Formula, System, Method, Bader partial charge of the reacting titanium atom at the transition state [e], Bader partial charge of the reacting hydrogen atom at the transition state [e]
TiN(111) terminated by a full NH layer at the next N lattice sites, "reaction N-Ti(C5H5)(NMe2)2* + NH3 → N-Ti(C5H5)(NH2)(NMe2)* + HNMe2 (co-reactant's ligand exchange; following N-H* + TiCp(NMe2)3 → N-Ti(C5H5)(NMe2)2* + HNMe2; the grafted Ti is bonded to one N of the surface), 0.93 nm² cell", r2SCAN+rVV10, 2.06, 0.50